formula	space group	case	method	volume [Å³ per atom]
NbWCo₄	F-43m	[110] axis strained uniaxially by -1.5%	PBEsol	11.8